Rh3Cu (100) surface (I4/mmm), 9.3 Å thick layer; HSE06; density of electronic states g(E) within roughly 0.2 eV on either side of the Fermi level: 0.866 states/eV per atom
Sc4CN (C2/m); r²SCAN+D3(BJ); density of electronic states g(E) within roughly 0.2 eV on either side of the Fermi level: 0.483 states/eV per atom
WTi3C4 (100) surface (I4/mmm), 6.4 Å thick layer; r2SCAN; density of electronic states g(E) within roughly 0.2 eV on either side of the Fermi level: 0.227 states/eV per atom
Au5Sn2Sb2 (C2/m); HSE06; density of electronic states g(E) within roughly 0.2 eV on either side of the Fermi level: 0.322 states/eV per atom
Y5Ru4Ni (P4/mmm), (101) surface, 6.6 Å film; HSE06; density of electronic states g(E) within roughly 0.2 eV on either side of the Fermi level: 0.583 states/eV per atom
Ca3Pd2Sn3 (C2/m); HSE12s; density of electronic states g(E) within roughly 0.2 eV on either side of the Fermi level: 0.358 states/eV per atom
BaInP (100) surface (Pnma), 15.2 Å thick layer; r²SCAN+SOC; density of electronic states g(E) within roughly 0.2 eV on either side of the Fermi level: 0.390 states/eV per atom
HfNi2Ga (Fm-3m); AM05; density of electronic states g(E) within roughly 0.2 eV on either side of the Fermi level: 0.701 states/eV per atom; Fermi velocity averaged over the Fermi surface: 3.545 10⁵ m/s
TaPt8 (I4/mmm); WC; density of electronic states g(E) within roughly 0.2 eV on either side of the Fermi level: 0.875 states/eV per atom
TiNbSe (P4/nmm); r²SCAN+D3(BJ); density of electronic states g(E) within roughly 0.2 eV on either side of the Fermi level: 0.564 states/eV per atom
Hf3VTe8 (R-3m), two-dimensional crystal, layer count 1; r²SCAN+D3(BJ); density of electronic states g(E) within roughly 0.2 eV on either side of the Fermi level: 0.376 states/eV per atom; spin polarisation in the vicinity of the Fermi level: 66.23 %
HfZr2Cu (110) surface (P4/mmm), 4.4 Å thick layer; r²SCAN+D3(BJ)-ATM+SOC; density of electronic states g(E) within roughly 0.2 eV on either side of the Fermi level: 0.921 states/eV per atom
LaRu2Si2N (100) surface (I4/mmm), 10.2 Å thick layer; HSE06; density of electronic states g(E) within roughly 0.2 eV on either side of the Fermi level: 0.273 states/eV per atom
ZrCuSn (010) surface (Pnma), 8.6 Å thick layer; HSE06; density of electronic states g(E) within roughly 0.2 eV on either side of the Fermi level: 0.378 states/eV per atom
Ir4CoAl5 (101) surface (P4/mmm), 11.6 Å thick layer; PBEsol; density of electronic states g(E) within roughly 0.2 eV on either side of the Fermi level: 0.385 states/eV per atom; spin polarisation in the vicinity of the Fermi level: 2.95 %; largest local spin magnetic moment μ_spin: 0.160 μB
Ru2IrCo (P-6m2), (11-20) surface, 4.0 Å film; r2SCAN; density of electronic states g(E) within roughly 0.2 eV on either side of the Fermi level: 0.963 states/eV per atom; spin polarisation in the vicinity of the Fermi level: -3.63 %; largest local spin magnetic moment μ_spin: 2.183 μB
ScAgAs2, (101)-oriented film, around 11 Å in thickness, indices relative to the ordered structure's axes, outermost Ag exchanged for Li; TASK; density of electronic states g(E) within roughly 0.2 eV on either side of the Fermi level: 0.333 states/eV per atom
Ag4CuIn (P4/mmm), (110) surface, 6.3 Å film; PBEsol (remark: doubtful); density of electronic states g(E) within roughly 0.2 eV on either side of the Fermi level: 0.467 states/eV per atom
Ti5In2Bi (100) surface (I4/mmm), 4.2 Å thick layer; HSE06; density of electronic states g(E) within roughly 0.2 eV on either side of the Fermi level: 0.554 states/eV per atom
NbRhPt3 (Cmcm); r²SCAN-L; density of electronic states g(E) within roughly 0.2 eV on either side of the Fermi level: 0.804 states/eV per atom
Sc2ZrIn, (100)-oriented film, approximately 13 Å in thickness, {110}-oriented with respect to the parent tetragonal axes; r2SCAN; density of electronic states g(E) within roughly 0.2 eV on either side of the Fermi level: 1.430 states/eV per atom
BaCu2P2 (P4/nmm); PBEsol; density of electronic states g(E) within roughly 0.2 eV on either side of the Fermi level: 0.384 states/eV per atom; shear modulus (VRH average): 51.44 GPa; Young's modulus E in the Hill approximation: 129.4 GPa; elastic modulus C11: 143.3 GPa; elastic modulus C12: 69.47 GPa; elastic modulus C13: 62.00 GPa
Ir3Sn4 (10-11) surface (R-3m), 10.7 Å thick layer; PBEsol (remark: doubtful); density of electronic states g(E) within roughly 0.2 eV on either side of the Fermi level: 0.528 states/eV per atom
V3Ga2, (100)-oriented film, with a thickness of about 10 Å; HSE06; density of electronic states g(E) within roughly 0.2 eV on either side of the Fermi level: 0.501 states/eV per atom